First-principles data

| crystal | space group | system | theory | remark | result |
|---|---|---|---|---|---|
| zirconium trialuminide | I4/mmm | Al$_{Zr}$ defect, ZrAl3 prototype, tI16 | r²SCAN + dilute-defect thermodynamics | not checked against measurements | effective formation energy at 300 °C in the stoichiometric crystal 2.09 eV; Arrhenius formation energy at 300 °C in Al-rich material (0.2 at.% excess Al) -0.01 eV; Arrhenius formation energy at 300 °C in Zr-rich material (0.2 at.% excess Zr) 3.74 eV |
| B_Ni defect 0.2 Å beneath the Al/Ni-terminated (110) surface of NiAl | - | - | BEEF-vdW on rescaled rev-vdW-DF2 geometries | the same calculation in rev-vdW-DF2 missed its lab check on pure metals | B_Ni defect formation energy with chemical potentials from gas-phase BH$_{3}$ minus 3/2 H$_{2}$ for B and the ferromagnetic elemental solid for Ni 1.40 eV; segregation energy ΔE$_{seg}$ referenced to a like site 4.2 Å beneath the surface (negative values favour this site) -0.52 eV |